r²SCAN+D3(BJ) run on yttrium monobromide (YBr) (space group P-3m1), two-dimensional (2D) nanosheet, 2 layers finished: work function φ = 4.51 eV
DFT (PBE) run on arsenic triselenide (As2Se3), neutral Se antisite on the As site (Se_{As}) (6-fold site) in a sheet, 30-atom cell finished: work function φ = 4.17 eV
SCAN run on W2MoSi6(001) surface (space group C222), 6.6 Å film finished: work function φ = 4.27 eV
DFT (PBEsol) run on VW2, (001) slab, about 13 Å thick ({110} on the underlying cubic axes), with Re for the outermost W finished: work function φ = 4.79 eV
PW91 run on AuCu3-type YSn3(111) surface, 8.1 Å film finished: work function φ = 4.04 eV
DFT (PBE) run on half-Heusler NiMnSb(110) surface, 8.4 Å film finished: work function φ = 4.37 eV
DFT (PBE) run on Pt3NiS4(110) surface (space group Pmmm), 6.0 Å film finished: work function φ = 5.49 eV
DFT-LDA run on ZrSnSe4 (space group P2/m), two-dimensional (2D) nanosheet, 1 layer finished: work function φ = 6.05 eV
DFT (PBE) run on WC-type tantalum nitride(11-20) surface, 8.8 Å film finished: work function φ = 4.42 eV [measured: TaN (phase not stated): work function 4.3 eV (film, approximate, gate metal)]
DFT-LDA run on Ge2Al2Se5 (space group P-3m1), sheet, 2 layers (remark: doubtful) finished: work function φ = 5.45 eV
r2SCAN meta-GGA run on hcp nickel(0001) surface (space group P63/mmc), 16.1 Å film (remark: doubtful: the cells may be in different spin or electronic states, so their differences needn't come from the stated change) finished: work function φ = 4.93 eV [measured: Ni (Fm-3m): work function 5.1 eV (measured in UHV)]
DFT (PBE) run on IrCoGeSi(100) surface (space group P21), 18.8 Å film finished: work function φ = 4.61 eV
DFT-LDA run on niobium carbide (NbC), (001) slab, about 9 Å thick, with In for the outermost Nb finished: work function φ = 3.82 eV
DFT-LDA run on MoRuSi(110) surface (space group F-43m), 8.1 Å film finished: work function φ = 4.47 eV
WC run on L12 PtCu3(111) surface, 4.3 Å film finished: work function φ = 5.09 eV
DFT (PBEsol) run on ordered Hf0.5Ti0.5Si(010) surface (space group P21/m), 5.6 Å film finished: work function φ = 4.02 eV
r2SCAN meta-GGA run on TiCoSi(100) surface (space group Pnma), 12.2 Å film finished: work function φ = 4.89 eV
DFT (PBEsol) run on ZrNb2CN2 (space group Immm), (010) surface, 9.0 Å film (remark: doubtful: the k-mesh, or the interpolation on it, may be too coarse) finished: work function φ = 2.93 eV
DFT (PBE) run on TiCrSe2(11-20) surface (space group P-3m1), 5.4 Å film finished: work function φ = 4.05 eV
r2SCAN meta-GGA run on TiTaAl4 (space group Amm2), (010) surface, 3.9 Å film finished: work function φ = 4.20 eV
DFT (PBEsol) run on PdCdO3(010) surface (space group Cc), 14.2 Å film finished: work function φ = 6.21 eV
DFT (PBEsol) run on TaNb2N3(11-20) surface (space group P-6m2), 4.4 Å film finished: work function φ = 4.00 eV
DFT (PBE) run on PdNiGeSi(110) surface (space group Pmm2), 4.6 Å film finished: work function φ = 4.57 eV
PW91 run on cupric oxide (CuO) (space group P42/mmc), (101) slab, 5.1 Å film finished: work function φ = 5.75 eV [measured: CuO (C2/c): work function 5.34 eV (photoemission)]